First-principles data

crystal  system  functional  C–C bond length [angstrom]  r(C-S) [angstrom]  vertical position with respect to the top non-H surface atom prior to adsorption [angstrom]
H_fcc/Ru(0001) at θ_H = 1  C atom (in a molecule with no bond to the surface; bonded to 2 C and S) of intact adsorbed PhSH, surface concentration Γ = 0.99 nm⁻²  r2SCAN+rVV10  1.40  1.76  3.7